Computed values

* gas-phase dissociative ionization e⁻ + Ti(SiH3)(OMe)3 → Ti(SiH3)(OMe)2 + OCH3⁺ (rearranged) + 2 e⁻: PBE0-D3(BJ)//ωB97X-D3(BJ) (remark: not checked against measurements) thermochemical threshold at 0 K 11.56 eV
* the gas-phase dissociative electron attachment e⁻ + Ge(OH)4 → Ge(OH)3 + OH⁻: r²SCAN-D4//ωB97X-D3(BJ) (remark: not checked against measurements) thermochemical threshold at 0 K 2.63 eV
* the gas-phase dissociative ionization e⁻ + Ta(NtBu)(NEtMe)2 → Ta(NEtMe)2⁺ (rearranged) + NtBu + 2 e⁻: B2GP-PLYP-D3(BJ)//ωB97X-D3(BJ) (remark: not checked against measurements; a ground state's spin is unsure) thermochemical threshold at 0 K 11.61 eV
* gas-phase ion-pair formation e⁻ + TiCl2(OtBu) → TiCl(OtBu)⁺ + Cl⁻ + e⁻: ωB97M-V//ωB97X-D3(BJ) (remark: not checked against measurements) thermochemical threshold at 0 K 8.06 eV
* the gas-phase dissociative ionization e⁻ + GaMe(SH) → Ga(SH)⁺ + CH3 + 2 e⁻: ωB97M-V//ωB97X-D3(BJ) (remark: not checked against measurements) thermochemical threshold at 0 K 10.00 eV
* the gas-phase dissociative ionization e⁻ + AlH(OH) → AlH⁺ + OH + 2 e⁻: r²SCAN-D4//ωB97X-D3(BJ) (remark: not checked against measurements) thermochemical threshold at 0 K 12.27 eV
* gas-phase ion-pair formation e⁻ + MoCpF2 → MoF2⁺ + Cp⁻ + e⁻: B2GP-PLYP-D3(BJ)//ωB97X-D3(BJ) (remark: not checked against measurements; a ground state's spin is unsure) thermochemical threshold at 0 K 10.61 eV
* gas-phase dissociative ionization e⁻ + RhMe(CO)3 → Rh(CO)3 + CH3⁺ + 2 e⁻: ωB97M-V//ωB97X-D3(BJ) (remark: not checked against measurements) thermochemical threshold at 0 K 12.15 eV
* reaction VS2(g) + e⁻ → VS⁺(g) + S(g) + 2e⁻: r²SCAN-D4//ωB97X-D3(BJ) (remark: not checked against measurements) thermochemical threshold at 0 K 12.09 eV
* gas-phase dissociative electron attachment e⁻ + CoCp(CO)(PH3) → CoCp(PH3)⁻ + CO: PBE0-D3(BJ)//ωB97X-D3(BJ) (remark: not checked against measurements; the double hybrid and the other functionals disagree) thermochemical threshold at 0 K 1.31 eV
* polar dissociation of an isolated NI2 molecule to NI⁺ and I⁻ by electron impact: B2GP-PLYP-D3(BJ)//ωB97X-D3(BJ) (remark: not checked against measurements) thermochemical threshold at 0 K 8.34 eV
* dissociative electron attachment to gas-phase TeO2(OH)2 yielding O⁻ and TeO(OH)2: ωB97M-V//ωB97X-D3(BJ) (remark: not checked against measurements) thermochemical threshold at 0 K 0.55 eV
* dissociative electron attachment to gas-phase RhBr2 yielding Br⁻ and RhBr: r²SCAN-D4//ωB97X-D3(BJ) (remark: not checked against measurements) thermochemical threshold at 0 K -0.38 eV
* gas-phase dissociative ionization e⁻ + Nb(NMe2)2 → Nb(NMe2) + NMe2⁺ + 2 e⁻: B2GP-PLYP-D3(BJ)//ωB97X-D3(BJ) (remark: not checked against measurements; a ground state's spin is unsure; the ion is taken intact, though it has a lower isomer) thermochemical threshold at 0 K 12.51 eV
* reaction SbO2Br(g) + e⁻ → SbO2⁺(g) + Br(g) + 2e⁻: B2GP-PLYP-D3(BJ)//ωB97X-D3(BJ) (remark: not checked against measurements; a ground state's spin is unsure) thermochemical threshold at 0 K 12.39 eV
* dissociative electron ionisation of an isolated CHF=CF molecule into C2HF⁺, atomic fluorine and 2 outgoing electrons, parent molecule: 1,2-difluorovinyl radical: PBE0-D3(BJ)//ωB97X-D3(BJ) (remark: not checked against measurements) thermochemical threshold at 0 K 13.51 eV
* gas-phase ion-pair formation e⁻ + AlH(OEt) → Al(OEt)⁺ + H⁻ + e⁻: ωB97M-V//ωB97X-D3(BJ) (remark: not checked against measurements) thermochemical threshold at 0 K 9.27 eV
* gas-phase dissociative ionization e⁻ + AlH(SMe) → AlH + SMe⁺ + 2 e⁻: CCSD(T)//ωB97X-D3(BJ) (remark: not checked against measurements) thermochemical threshold at 0 K 11.58 eV
* Si(O)H⁻ + Br dissociation channel of electron attachment to an isolated Si(O)HBr molecule: CCSD(T)//ωB97X-D3(BJ) (remark: not checked against measurements) thermochemical threshold at 0 K 1.70 eV
* gas-phase reaction e + CoBr2 → CoBr + Br⁺ + 2e: r²SCAN-D4//ωB97X-D3(BJ) (remark: not checked against measurements) thermochemical threshold at 0 K 15.56 eV
* NH2⁺ + OH + 2e⁻ channel in electron ionization of gas-phase NH2OH, parent molecule: hydroxylamine: PBE0-D3(BJ)//ωB97X-D3(BJ) thermochemical threshold at 0 K 13.69 eV
* gas-phase dissociative ionization e⁻ + AlCl2(OtBu) → AlCl(OtBu)⁺ (rearranged) + Cl + 2 e⁻: B2GP-PLYP-D3(BJ)//ωB97X-D3(BJ) (remark: not checked against measurements) thermochemical threshold at 0 K 11.97 eV
* gas-phase dissociative electron attachment e⁻ + ZnEtBr → ZnEt + Br⁻: B2GP-PLYP-D3(BJ)//ωB97X-D3(BJ) (remark: not checked against measurements) thermochemical threshold at 0 K 0.80 eV
* gas-phase dissociative ionization e⁻ + NiCl2(NHMe2) → NiCl2 + HNMe2⁺ + 2 e⁻: B2GP-PLYP-D3(BJ)//ωB97X-D3(BJ) (remark: not checked against measurements) thermochemical threshold at 0 K 9.68 eV
* gas-phase dissociative electron attachment e⁻ + Co(CO)2(NO)(CNMe) → Co(CO)(NO)(CNMe)⁻ + CO, CNMe: methyl isocyanide: r²SCAN-D4//ωB97X-D3(BJ) (remark: not checked against measurements; the double hybrid and the other functionals disagree) thermochemical threshold at 0 K 0.40 eV
* dissociative electron ionisation of isolated In(NH3) (products: In, NH3⁺, 2 e⁻): PBE0-D3(BJ)//ωB97X-D3(BJ) (remark: not checked against measurements) thermochemical threshold at 0 K 10.32 eV
* polar dissociation of an isolated C2H5F molecule to C2H5⁺ and F⁻ by electron impact, parent molecule: fluoroethane: r²SCAN-D4//ωB97X-D3(BJ) (remark: not checked against measurements) thermochemical threshold at 0 K 9.63 eV
* FeCl(CO)3⁻ + Cl dissociation channel of electron attachment to an isolated FeCl2(CO)3 molecule: r²SCAN-D4//ωB97X-D3(BJ) (remark: not checked against measurements; a ground state's spin is unsure) thermochemical threshold at 0 K -1.05 eV
* polar dissociation of an isolated RhOI2 molecule to RhOI⁺ and I⁻ by electron impact: CCSD(T)//ωB97X-D3(BJ) (remark: not checked against measurements; some of this molecule's thresholds have a large triples correction; a ground state's spin is unsure) thermochemical threshold at 0 K 8.22 eV
* polar dissociation of an isolated SiFCl molecule to SiCl⁺ and F⁻ by electron impact: CCSD(T)//ωB97X-D3(BJ) (remark: not checked against measurements) thermochemical threshold at 0 K 10.30 eV
* gas-phase dissociative ionization e⁻ + Ru(acac)(CO) → Ru(CO) + acac⁺ (rearranged) + 2 e⁻, acac: acetylacetonato: B2GP-PLYP-D3(BJ)//ωB97X-D3(BJ) (remark: not checked against measurements) thermochemical threshold at 0 K 12.21 eV
* electron-impact fragmentation of RuBr2(CO)3 gas into the anion RuBr2(CO)2⁻ and the cation CO⁺: r²SCAN-D4//ωB97X-D3(BJ) (remark: not checked against measurements) thermochemical threshold at 0 K 12.15 eV